- KZrS2 (R-3m), r2SCAN structure: r²SCAN + Boltzmann transport with a constant mean free path (remark: not checked against measurements; the lattice has imaginary phonons at 295 K in one or more functionals) transverse orbital magnetoresistance Δρ/ρ (averaged over three axes, with field times mean free path at 100 T nm) 0.28 %, transverse orbital magnetoresistance Δρ/ρ (averaged over three axes, with field times mean free path at 1000 T nm) 19 %, longitudinal orbital magnetoresistance Δρ/ρ (averaged over three axes, with field times mean free path at 100 T nm) 0.087 %, longitudinal orbital magnetoresistance Δρ/ρ (averaged over three axes, with field times mean free path at 1000 T nm) 6.4 %
- BaPtSn3 (I4mm), r2SCAN structure: PBEsol + Boltzmann transport with a constant mean free path (remark: not checked against measurements) transverse orbital magnetoresistance Δρ/ρ (averaged over three axes, with field times mean free path at 100 T nm) 2.1 %, transverse orbital magnetoresistance Δρ/ρ (averaged over three axes, with field times mean free path at 1000 T nm) 53 %, longitudinal orbital magnetoresistance Δρ/ρ (averaged over three axes, with field times mean free path at 100 T nm) 1.1 %, longitudinal orbital magnetoresistance Δρ/ρ (averaged over three axes, with field times mean free path at 1000 T nm) 18 %
- CaNiIn2 (Cmcm), r2SCAN structure, axes a < c < b: HSE06 + Boltzmann transport with a constant mean free path (remark: not checked against measurements) transverse orbital magnetoresistance Δρ/ρ (averaged over three axes, with field times mean free path at 100 T nm) 2.5 %, transverse orbital magnetoresistance Δρ/ρ (averaged over three axes, with field times mean free path at 1000 T nm) 53 %, longitudinal orbital magnetoresistance Δρ/ρ (averaged over three axes, with field times mean free path at 100 T nm) 0.82 %, longitudinal orbital magnetoresistance Δρ/ρ (averaged over three axes, with field times mean free path at 1000 T nm) 19 %
- ZrIr (Cmcm), r2SCAN structure, axes a < c < b: HSE06 + Boltzmann transport with a constant mean free path (remark: not checked against measurements) transverse orbital magnetoresistance Δρ/ρ (averaged over three axes, with field times mean free path at 100 T nm) 1.5 %, transverse orbital magnetoresistance Δρ/ρ (averaged over three axes, with field times mean free path at 1000 T nm) 49 %, longitudinal orbital magnetoresistance Δρ/ρ (averaged over three axes, with field times mean free path at 100 T nm) 0.48 %, longitudinal orbital magnetoresistance Δρ/ρ (averaged over three axes, with field times mean free path at 1000 T nm) 7.2 %
- Au2HfAl (Fm-3m), r2SCAN structure: PBEsol + Boltzmann transport with a constant mean free path (remark: not checked against measurements; the lattice has imaginary phonons at 295 K in one or more functionals) transverse orbital magnetoresistance Δρ/ρ (averaged over three axes, with field times mean free path at 100 T nm) 0.51 %, transverse orbital magnetoresistance Δρ/ρ (averaged over three axes, with field times mean free path at 1000 T nm) 8.0 %, longitudinal orbital magnetoresistance Δρ/ρ (averaged over three axes, with field times mean free path at 100 T nm) 0.31 %, longitudinal orbital magnetoresistance Δρ/ρ (averaged over three axes, with field times mean free path at 1000 T nm) 6.2 %
- marcasite-type cobalt diantimonide, r2SCAN structure, axes c < a < b: r²SCAN + spin-orbit coupling + Boltzmann transport with a constant mean free path (remark: not checked against measurements) transverse orbital magnetoresistance Δρ/ρ (averaged over three axes, with field times mean free path at 100 T nm) 1.3 %, transverse orbital magnetoresistance Δρ/ρ (averaged over three axes, with field times mean free path at 1000 T nm) 39 %, longitudinal orbital magnetoresistance Δρ/ρ (averaged over three axes, with field times mean free path at 100 T nm) 0.19 %, longitudinal orbital magnetoresistance Δρ/ρ (averaged over three axes, with field times mean free path at 1000 T nm) 8.8 %
- Li7Ge2 (Cmmm), r2SCAN structure, axes c < a < b: r²SCAN + Boltzmann transport with a constant mean free path (remark: not checked against measurements) transverse orbital magnetoresistance Δρ/ρ (averaged over three axes, with field times mean free path at 100 T nm) 0.97 %, transverse orbital magnetoresistance Δρ/ρ (averaged over three axes, with field times mean free path at 1000 T nm) 42 %, longitudinal orbital magnetoresistance Δρ/ρ (averaged over three axes, with field times mean free path at 100 T nm) 0.40 %, longitudinal orbital magnetoresistance Δρ/ρ (averaged over three axes, with field times mean free path at 1000 T nm) 19 %
- V8N (P42/mnm), r2SCAN structure: HSE06 + Boltzmann transport with a constant mean free path (remark: not checked against measurements) transverse orbital magnetoresistance Δρ/ρ (averaged over three axes, with field times mean free path at 100 T nm) 3.6 %, transverse orbital magnetoresistance Δρ/ρ (averaged over three axes, with field times mean free path at 1000 T nm) 71 %, longitudinal orbital magnetoresistance Δρ/ρ (averaged over three axes, with field times mean free path at 100 T nm) 1.4 %, longitudinal orbital magnetoresistance Δρ/ρ (averaged over three axes, with field times mean free path at 1000 T nm) 23 %
- Ba3Ir4Ge16 (I4/mmm), r2SCAN structure: r²SCAN + Boltzmann transport with a constant mean free path (remark: not checked against measurements) transverse orbital magnetoresistance Δρ/ρ (averaged over three axes, with field times mean free path at 100 T nm) 7.8 %, transverse orbital magnetoresistance Δρ/ρ (averaged over three axes, with field times mean free path at 1000 T nm) 170 %, longitudinal orbital magnetoresistance Δρ/ρ (averaged over three axes, with field times mean free path at 100 T nm) 3.4 %, longitudinal orbital magnetoresistance Δρ/ρ (averaged over three axes, with field times mean free path at 1000 T nm) 34 %
- Re2N (P6_3/mmc), r2SCAN structure: HSE06 + Boltzmann transport with a constant mean free path (remark: not checked against measurements) transverse orbital magnetoresistance Δρ/ρ (averaged over three axes, with field times mean free path at 100 T nm) 0.79 %, transverse orbital magnetoresistance Δρ/ρ (averaged over three axes, with field times mean free path at 1000 T nm) 20 %, longitudinal orbital magnetoresistance Δρ/ρ (averaged over three axes, with field times mean free path at 100 T nm) 0.17 %, longitudinal orbital magnetoresistance Δρ/ρ (averaged over three axes, with field times mean free path at 1000 T nm) 2.2 %
- CaPt2Ge2 (P4/nmm), r2SCAN structure: r²SCAN + Boltzmann transport with a constant mean free path (remark: not checked against measurements) transverse orbital magnetoresistance Δρ/ρ (averaged over three axes, with field times mean free path at 100 T nm) 3.0 %, transverse orbital magnetoresistance Δρ/ρ (averaged over three axes, with field times mean free path at 1000 T nm) 84 %, longitudinal orbital magnetoresistance Δρ/ρ (averaged over three axes, with field times mean free path at 100 T nm) 1.1 %, longitudinal orbital magnetoresistance Δρ/ρ (averaged over three axes, with field times mean free path at 1000 T nm) 22 %
- Sc2Pt3Si2 (Pbam), r2SCAN structure, axes c < a < b: r²SCAN + spin-orbit coupling + Boltzmann transport with a constant mean free path (remark: not checked against measurements) transverse orbital magnetoresistance Δρ/ρ (averaged over three axes, with field times mean free path at 100 T nm) 1.6 %, transverse orbital magnetoresistance Δρ/ρ (averaged over three axes, with field times mean free path at 1000 T nm) 46 %, longitudinal orbital magnetoresistance Δρ/ρ (averaged over three axes, with field times mean free path at 100 T nm) 0.16 %, longitudinal orbital magnetoresistance Δρ/ρ (averaged over three axes, with field times mean free path at 1000 T nm) 3.8 %